{"formula": "BiSb (bismuth antimonide)", "sg": "Cmc2₁", "xc": "r²SCAN+D4", "area-normalized exfoliation energy [meV/Å²]": 35.7}